The (001) surface of Tl2HgBr4 (C2/m) (7.7 Å film) was studied in HSE06, where its calculated min. direct gap equals 3.490 eV.

Li2WO4-IV (C2/c) was studied in PBEsol, where its calculated min. direct gap equals 3.805 eV.

the Sb2OS2(100) surface (No. 36) (5.8 Å film) was studied in WC (remark: doubtful: the cells may differ in a second way, such as a distortion that only some of them made, so their differences needn't come from the stated change), where its calculated min. direct gap equals 0.696 eV.

BeTl2GeTe4 (No. 121) was studied in HSE06, where its calculated min. direct gap equals 0.927 eV and its directionally averaged hole effective mass (harmonic mean) equals 0.502 m_e.